Calculated properties

compound	system	functional	remark	result
a Si vacancy with added 2 H near the interface of SiO2 on Si(001) (model 3)	3.4 Å into the Si from interface 1	TASK	one site in one model; one charge is only metastable; includes a wider rearrangement of the stack; the same calculation in HSE06 missed its lab check	defect level (+2/+1) above EV of silicon -0.10 eV; defect level (+2/0) above EV of silicon -0.41 eV; defect level (+1/0) above EV of silicon -0.71 eV
H_i close to the Si(001)–Al2O3 boundary	7.9 Å into the Si from interface 2, the lower (001) face of Si against Al2O3, bonded to 2 Si at charge +1, bonded to 1 Si at charge -1	DFT-HSE06	one site in one model; this method missed its lab check	defect level (+1/-1) above EV of silicon 0.77 eV; EC − Et (+1/-1, Si) 0.36 eV; thermodynamic transition level ε(+1/-1) relative to the valence band maximum of amorphous Al2O3 4.17 eV; energy from the +1/-1 transition level up to the amorphous Al2O3 CBM 1.27 eV
a Si dangling bond (backed by two Si and one O) near the interface of Al2O3/SiO2 on Si(001)	0.6 Å into the Si from interface 1, the upper (001) face of Si against SiO2	DFT-HSE06	one site in one model; this method failed its lab check	defect level (+1/0) above EV of silicon 0.21 eV; EC − Et (+1/0, Si) 0.92 eV; thermodynamic transition level ε(+1/0) relative to the valence band maximum of amorphous SiO2 4.02 eV; energy from the +1/0 transition level up to the amorphous SiO2 CBM 3.46 eV; thermodynamic transition level ε(+1/0) relative to the valence band maximum of amorphous Al2O3 3.62 eV; energy from the +1/0 transition level up to the amorphous Al2O3 CBM 1.82 eV
vacant O site near the interface of the Hf0.5Zr0.5O2/SiO2 stack on the (001) face of Si	0.9 Å into the amorphous Hf0.5Zr0.5O2 from interface 3, the second interface of SiO2 with Hf0.5Zr0.5O2, at a site bonded to 1 Si + 2 Zr	DFT-HSE06	one site in one model; one charge is only metastable; the glass itself may hold the carrier; this method missed its lab check	defect level (+1/0) above EV of silicon -0.32 eV; EC − Et (+1/0, Si) 1.44 eV; thermodynamic transition level ε(+1/0) relative to the valence band maximum of amorphous Hf0.5Zr0.5O2 2.96 eV; energy from the +1/0 transition level up to the amorphous Hf0.5Zr0.5O2 CBM 2.35 eV; thermodynamic transition level ε(+1/0) relative to the valence band maximum of amorphous SiO2 3.54 eV; energy from the +1/0 transition level up to the amorphous SiO2 CBM 3.93 eV
a Si dangling bond (backed by three Si) near the interface of Al-doped HfO2/SiO2 on Si(001)	0.7 Å into the Si from interface 4, the lower (001) face of Si against SiO2	DFT-r2SCAN	one site in one model; the same calculation in HSE06 failed its lab check	defect level (0/-1) above EV of silicon 0.68 eV
missing N atom near the interface of a Si2N2O film on Si(001)	2.6 Å deep in the a-Si2N2O layer measured from interface 2, bonded to 3 Si	DFT-r2SCAN	one site in one model; the defect moves or rebonds away from this site; a lower state of another sort isn't counted; the same calculation in HSE06 missed its lab check	defect level (+1/0) above EV of silicon 0.58 eV
interstitial H near the interface of Si4O5N2 on Si(001)	5.5 Å into the Si from interface 1, bonded to 2 Si at charge +1, bonded to 1 Si at charge -1	TASK	one site in one model; a metastable level in HSE06; its depth differs with its charge; the same calculation in HSE06 missed its lab check	defect level (0/-1) above EV of silicon 0.66 eV
an O vacancy near the interface of HfO2 on Si(001)	3.8 Å into the amorphous HfO2 from interface 1, the upper (001) face of Si against HfO2, at a site bonded to 4 Hf	HISS	one site in one model; one charge is only metastable; the same calculation in HSE06 missed its lab check	defect level (+1/0) above EV of silicon 2.12 eV
V_N + O near the Si3N4/Si(001) interface	0.1 Å from interface 1 on the Si side	DFT-r2SCAN	one site in one model; the same calculation in HSE06 missed its lab check	defect level (+1/0) above EV of silicon 0.28 eV
Ge vacancy near the interface of coherently strained Si0.5Ge0.5 on a Si(001) substrate	0.7 Å from interface 1 on the Si0.5Ge0.5 side, at a site with 1 Ge and 3 Si nearest neighbours	DFT-HSE06	one site in one model; a nearby site is lower; a lower state of another sort isn't counted; includes a wider rearrangement of the stack; this method missed its lab check	defect level (-1/-2) above EV of silicon 1.00 eV; EC − Et (-1/-2, Si) 0.13 eV